When a wurtzite-phase ZnO (0001) layer between two grounded Ti (0001) contacts (8 cation planes thick, hcp Ti strained to fit the film, single domain, planes counted from the interface that the polarization points away from) is calculated with r2SCAN+rVV10 (remark: not checked against measurements; an electrode reconstructed; an interface reacted), the local cation–anion polar displacement normal to the interface at cation plane 1 is 2.72 angstrom, the local cation–anion polar displacement normal to the interface at cation plane 2 is 0.64 angstrom, the local cation–anion polar displacement normal to the interface at cation plane 3 is 0.64 angstrom, the local cation–anion polar displacement normal to the interface at cation plane 4 is 0.64 angstrom, the local cation–anion polar displacement normal to the interface at cation plane 5 is 0.64 angstrom and the local cation–anion polar displacement normal to the interface at cation plane 6 is 0.64 angstrom.

When a C atom (bonded to H and C, and to 3 Cu of the surface; one of 2 alike) of intact adsorbed C2H2 on clean Cu(111) (coverage 1.14 per nm²) is calculated with RPBE ΔSCF on r2SCAN+rVV10 geometries, the C 1s binding energy (referenced to the Fermi level, calibrated to one measured line) is 283.64 eV.

We ran HSE06 hybrid DFT on the La_Hf–Ti_Hf pair in HfSiO₄ (I4₁/amd) (charge +1, spin 1, about C1 symmetry, nucleus: Ti with 7 O at 1.91 to 2.10 Å, part of the defect, 3.03 Å from the atom with the most spin) (remark: transition-metal guests' couplings missed their lab check) and found that its ⁴⁷Ti hyperfine matrix eigenvalue with the smallest absolute value is 0.12 MHz, its principal titanium-47 hyperfine parameter of intermediate magnitude is 0.14 MHz, its largest-magnitude principal value of the ⁴⁷Ti hyperfine tensor is 0.19 MHz and its core contribution to A_iso(⁴⁷Ti) is -0.12 MHz.

We ran harmonic transition-state theory on r2SCAN+rVV10//rev-vdW-DF2 on the dissociation of adsorbed WOCl₄ into adsorbed WOCl₃ and Cl on O-covered, Si-terminated tetragonal WSi₂(112) (12.1 O nm⁻²) (1.24 nm² cell) (remark: the same calculation in rev-vdW-DF2 missed its lab check on clean surfaces' barriers; the surface itself rearranges; it may split as it lands; the barrier may be far too high, as the path may not begin at the reactant's lowest pose; the layer rearranges into a higher form than its reference, and a lower one may exist; may include a further rebuilding of the surface; a lower path, on which other bonds change too, may exist) and found that its base-10 logarithm of the forward reaction rate constant in s⁻¹ at 200 °C is -2.4, its base-10 logarithm of the forward reaction rate constant in s⁻¹ at 300 °C is 0.1 and its base-10 logarithm of the forward reaction rate constant in s⁻¹ at 400 °C is 1.8.

We ran DD-r2SCAN on the Al_Ga–v_O pair in beta-Ga₂O₃ (C2/m) (on the O site with 3 Ga neighbours at a mean 1.91 Å and the Ga site with 6 O neighbours at a mean 2.00 Å, net spin 1 μB at charge +1 and 0 μB at charge 0, in a metastable form at charge 0) (remark: one charge is never the lowest (negative U); the pair isn't bound at some charges; one vibration describes it poorly; the host also self-traps holes; such values missed their lab check) and found that its PL band width W(0 K) for hole capture by the 0 state is 0.53 eV.

When the Ag_Si defect in 4H-SiC (4H polytype, charge 0, spin 3/2, on the hexagonal site of Si, about C3v symmetry, nucleus: C with 3 Si at 1.85 Å and 1 Ag at 2.15 Å, 2.15 Å from the atom with the most spin, mean of 4 alike) is calculated with HSE06 hybrid DFT, the carbon-13 contact hyperfine coupling is 15.2 MHz, the dipolar part of the ¹³C hyperfine interaction, (A∥ − A_iso)/2 is 13.0 MHz, the net spin within the atom's Voronoi cell is 0.444 electrons, the integrated s spin density inside the atomic PAW sphere is 0.014 electrons and the atomic p spin population ρp (PAW sphere) is 0.238 electrons.

When a Si dangling bond (backed by three Si, a centre of the Pb family) near the interface of Si(001) surface covered with SiO₂ (0.9 Å into the Si from interface 1, total charge 0, reaction: Si-F + H2O → Si-OH + HF) is calculated with r2SCAN+rVV10 + transition-state theory with a kT/h prefactor (remark: one path at one site in one model; the products have a lower arrangement; not checked against measurements), the log10 of the reverse-reaction rate per second with zero-point vibrational energy correction, 125 °C is 3.6 and the log10 of the reverse-reaction rate per second with zero-point vibrational energy correction, 400 °C is 7.6.

When the reaction Sn-O-H* + GaMe3 → Sn-O-GaMe2* + CH4 (next cycle's ligand exchange; following O-H* + SnCl4 → O-SnCl3* + HCl and then O-SnCl3* + H2O → O-SnCl2(OH)* + HCl and then O-SnCl2(OH)* + H2O → O-SnCl(OH)2* + HCl and then O-SnCl(OH)2* + H2O → O-Sn(OH)3* + HCl; the grafted Sn is bonded to one O and one OH of the surface) on SiO₂(101) (α-cristobalite, 4.9 single silanols/nm²) (1.63 nm² cell) is calculated with HSE06-D3(BJ)//r2SCAN+rVV10 (remark: r2SCAN+rVV10 missed its lab check on barriers; the starting surface has a lower form), the ΔE‡ relative to the adsorbed reactants is 0.82 eV, the transition-state energy relative to the separated reactants is -0.11 eV, the reverse barrier from the adsorbed products is 1.65 eV and the overall activation energy (maximum energy increase from any state to any later state, including desorption) is 0.82 eV.